Compound  Symmetry  System  Method  Remark  Average electron effective mass [mₑ]
Sr4HfZrTi2O12  I4/mmm  -  PBE  -  0.66
ordered GaAl0.5In0.5O3  R3, No. 146  -  PBEsol  -  0.25
ordered In0.5Ga0.5S0.5Se0.5  R3m, No. 160  -  PBE+D3(BJ)  -  0.12
Rb3Ge3Br2ClI6  Cm, No. 8  -  LDA  -  0.10
MgSnO3  R32, No. 155  -  PBE  -  0.25
GaInS3  R-3, No. 148  -  r2SCAN  -  0.11
Zn2CdGa2GeO8  Cm, No. 8  -  PBE  -  0.16
InAlS3  Cm  sheet, 2 layers  PBE+D3  doubtful  0.43
Ga2AlAsSb2  Imm2, No. 44  -  LAK  doubtful  0.08
GeBi2Te4  R-3m, No. 166  sheet, 2 layers  r2SCAN+rVV10  -  0.12
ordered HfSn0.5Si0.25Ge0.25O4  P-4m2, No. 115  -  PBEsol  -  0.47
InAlO3  C2/m, No. 12  -  PBEsol  -  0.29
Ga2CS  R3m  -  PW91  doubtful  0.32
Rb2SnBr3I3  Fmm2, No. 42  -  PBE  doubtful: the gap is so narrow that the bands may be inverted  0.22
ordered CdS0.75Te0.25  Pmm2, No. 25  -  LDA  -  0.07
YAlO3  R-3c, No. 167  -  MS2  -  1.05
MgCd4HgSe6  Cm, No. 8  -  PBEsol  -  0.06
ordered In0.5Ga0.5Se  P6_3mc, No. 186  -  optB88-vdW  -  0.07
BN  P-6m2, No. 187  -  r2SCAN+rVV10  -  0.79
ordered Mg0.5Zn0.5Sn0.25Ge0.75O3  R3, No. 146  -  PBE  -  0.26
SnGeSi22  P1, No. 1  -  PBEsol  -  0.27
Hf2ZrS2Se4  Cm  sheet, 1 layer  TPSS  doubtful  0.41
ordered Sn0.5Si0.25Ge0.25O2  P1, No. 1  -  r2SCAN  -  0.54
MoW2S6  Cm, No. 8  sheet, 1 layer  r2SCAN+D3(BJ)  -  0.35